First-principles data

## amorphous InGaZnO4 of low density (5.53 g/cm³), In atom (bonded to 5 O; 2.52 Å from the defect) at an O vacancy holding one H (charge +1; as H on metal; the missing O was bonded to 1 In and 2 Zn; nearest metals Zn at 1.5 Å, Zn at 1.6 Å, In at 2.5 Å, Ga at 2.9 Å and Zn at 3.4 Å)
r2SCAN results
remark: not checked against measurements; a learned potential made the glass; without the cell's charged background, about 0.2 eV higher per unit of positive charge; with the core hole its sign may differ
initial-state In 1s binding-energy shift (relative to its element's mean in the defect-free film): 0.10 eV
initial-state In 1s binding-energy shift (relative to the same atom without the defect): 0.32 eV